| compound | symmetry | functional | result |
|---|---|---|---|
| BaCaNi | P21/m, monoclinic | r2SCAN+rVV10 | mean net atomic charge of Ba from Bader analysis 0.74 e; mean net atomic charge of Ca from Bader analysis 0.77 e; mean net atomic charge of Ni from Bader analysis -1.50 e |
| Ca3RhN3 | P63/m, hexagonal | r2SCAN | mean net atomic charge of Ca from Bader analysis 1.44 e; mean net atomic charge of Rh from Bader analysis 0.29 e; mean net atomic charge of N from Bader analysis -1.54 e |
| HoTiSi | P4/nmm, tetragonal | r2SCAN | mean net atomic charge of Ho from Bader analysis 1.40 e; mean net atomic charge of Ti from Bader analysis 0.85 e; mean net atomic charge of Si from Bader analysis -2.25 e |
| CrF5 | P212121 | r2SCAN+U+rVV10 | mean net atomic charge of Cr from Bader analysis 2.48 e; mean net atomic charge of F from Bader analysis -0.50 e |
| Au7In2Bi | Cmmm, orthorhombic | r2SCAN | mean net atomic charge of Au from Bader analysis -0.33 e; mean net atomic charge of In from Bader analysis 0.79 e; mean net atomic charge of Bi from Bader analysis 0.71 e |
| NiIr2 | Cm, monoclinic | r2SCAN | mean net atomic charge of Ni from Bader analysis 0.33 e; mean net atomic charge of Ir from Bader analysis -0.17 e |
| La2Cu2Al | P4/mbm, tetragonal | r2SCAN | mean net atomic charge of La from Bader analysis 1.28 e; mean net atomic charge of Cu from Bader analysis -0.97 e; mean net atomic charge of Al from Bader analysis -0.62 e |
| MgZn2Se3 | Cc, monoclinic | r2SCAN | mean net atomic charge of Mg from Bader analysis 1.65 e; mean net atomic charge of Zn from Bader analysis 0.84 e; mean net atomic charge of Se from Bader analysis -1.11 e |
| Cr4ZnGeN2 | P-6m2, hexagonal | r2SCAN | mean net atomic charge of Cr from Bader analysis 1.07 e; mean net atomic charge of Zn from Bader analysis -0.40 e; mean net atomic charge of Ge from Bader analysis -0.68 e; mean net atomic charge of N from Bader analysis -1.59 e |
| NbFeNi2 | I4/mmm, tetragonal | r2SCAN | mean net atomic charge of Nb from Bader analysis 1.11 e; mean net atomic charge of Fe from Bader analysis -0.01 e; mean net atomic charge of Ni from Bader analysis -0.55 e |
| Y2Fe3Co | R-3m, rhombohedral | r2SCAN | mean net atomic charge of Y from Bader analysis 1.42 e; mean net atomic charge of Fe from Bader analysis -0.62 e; mean net atomic charge of Co from Bader analysis -0.97 e |
| Ba2SrGe2 | P4/mbm, tetragonal | r2SCAN | mean net atomic charge of Ba from Bader analysis 1.08 e; mean net atomic charge of Sr from Bader analysis 1.04 e; mean net atomic charge of Ge from Bader analysis -1.51 e |
| PaZrBr5 | P21/m, monoclinic | r2SCAN+rVV10 | mean net atomic charge of Pa from Bader analysis 1.59 e; mean net atomic charge of Zr from Bader analysis 1.66 e; mean net atomic charge of Br from Bader analysis -0.65 e |
| Nd2Ni2In | P4/mbm, tetragonal | r2SCAN | mean net atomic charge of Nd from Bader analysis 1.31 e; mean net atomic charge of Ni from Bader analysis -0.98 e; mean net atomic charge of In from Bader analysis -0.66 e |
| Na3Ac2(BO3)3 | Amm2, orthorhombic | r2SCAN | mean net atomic charge of Na from Bader analysis 0.89 e; mean net atomic charge of Ac from Bader analysis 2.35 e; mean net atomic charge of B from Bader analysis 2.38 e; mean net atomic charge of O from Bader analysis -1.61 e |
| PuSeI | Pmmn | r2SCAN+rVV10 | mean net atomic charge of Pu from Bader analysis 1.75 e; mean net atomic charge of Se from Bader analysis -1.16 e; mean net atomic charge of I from Bader analysis -0.60 e |
| Pd5TeSe12 | C2/m, monoclinic | r2SCAN+rVV10 | mean net atomic charge of Pd from Bader analysis 0.30 e; mean net atomic charge of Te from Bader analysis 0.89 e; mean net atomic charge of Se from Bader analysis -0.20 e |
| Fr3Sr2F7 | I4/mmm, tetragonal | r2SCAN | mean net atomic charge of Fr from Bader analysis 0.92 e; mean net atomic charge of Sr from Bader analysis 1.69 e; mean net atomic charge of F from Bader analysis -0.88 e |
| LaMnNiGe2 | I-4m2, tetragonal | r2SCAN | mean net atomic charge of La from Bader analysis 1.51 e; mean net atomic charge of Mn from Bader analysis 0.51 e; mean net atomic charge of Ni from Bader analysis -0.33 e; mean net atomic charge of Ge from Bader analysis -0.85 e |
| Ac2NSBr | C2/m, monoclinic | r2SCAN+rVV10 | mean net atomic charge of Ac from Bader analysis 2.02 e; mean net atomic charge of N from Bader analysis -1.87 e; mean net atomic charge of S from Bader analysis -1.39 e; mean net atomic charge of Br from Bader analysis -0.79 e |
| Na2MnInSe4 | P2/m, monoclinic | r2SCAN | mean net atomic charge of Na from Bader analysis 0.85 e; mean net atomic charge of Mn from Bader analysis 1.23 e; mean net atomic charge of In from Bader analysis 1.28 e; mean net atomic charge of Se from Bader analysis -1.05 e |
| MgIn4Sn5 | P4/mmm, tetragonal | r2SCAN | mean net atomic charge of Mg from Bader analysis 1.46 e; mean net atomic charge of In from Bader analysis 0.05 e; mean net atomic charge of Sn from Bader analysis -0.33 e |
| La2PdGa10 | I4/mmm | r2SCAN | mean net atomic charge of La from Bader analysis 1.47 e; mean net atomic charge of Pd from Bader analysis -0.93 e; mean net atomic charge of Ga from Bader analysis -0.20 e |
| V4CP2N | P-3m1, trigonal | r2SCAN | mean net atomic charge of V from Bader analysis 1.40 e; mean net atomic charge of C from Bader analysis -1.72 e; mean net atomic charge of P from Bader analysis -1.08 e; mean net atomic charge of N from Bader analysis -1.70 e |